Simulation summary

crystal	symmetry	system	method	remark	workfunction [eV]
CrB-type CaSi (001)	-	7.7 Å film	r2SCAN	-	3.52
trigonal Ru₂Ni (11-20)	P-3m1, trigonal	6.6 Å film	PBEsol	-	4.58
trigonal VSeTe	P-3m1, trigonal	two-dimensional structure, 2 layers	LDA	-	5.08
alpha-Ta₂C (10-10)	P-3m1, trigonal	10.7 Å film	PBEsol	-	3.70
monoclinic Ta₃Ge₄Si₂ (001)	C2, monoclinic	13.4 Å film	r2SCAN	-	4.33
SrZn2N2	P2/m	(110) surface, 5.1 Å film	r2SCAN+D3(BJ)	-	2.83
CoFe	Pm-3m	(110) surface, 3.9 Å film	PBEsol	doubtful: the cells may differ in a second way, such as a distortion that only some of them made, so their differences needn't come from the stated change	4.98
tetragonal CaPd₂As₂ (100)	I4/mmm, tetragonal	4.3 Å film	LDA	-	4.42
tetragonal AgAl (001)	I4₁/amd, tetragonal	10.5 Å film	PBE	-	4.49
monoclinic CuZnS₄ (001)	P2₁/c, monoclinic	5.9 Å film	PBE	-	5.35
orthorhombic TiGeSi (110)	F222, orthorhombic	4.2 Å film	PBEsol	-	3.83
TiSSe	-	neutral vacancy on the selenium sublattice (V_{Se}) in a sheet, 36-atom cell	PBEsol	doubtful	5.31
rhombohedral Pb₂CGe (11-20)	R3m, rhombohedral	6.6 Å film	r2SCAN+SOC	-	4.17
hexagonal MgScPtSi (10-10)	P6₃mc, hexagonal	3.7 Å film	PBEsol	-	2.99
alpha-LiBi (110)	-	4.7 Å film	AM05	-	3.13
orthorhombic ordered Hf₀.₅Ti₀.₅GeSi (110)	F222, orthorhombic	8.6 Å film	r2SCAN	-	4.11